Within PBE, TaSiC2 in P3m1 (remark: doubtful: it includes the strain energy of another functional's geometry) is found to have an E_f of -0.02 eV atom⁻¹.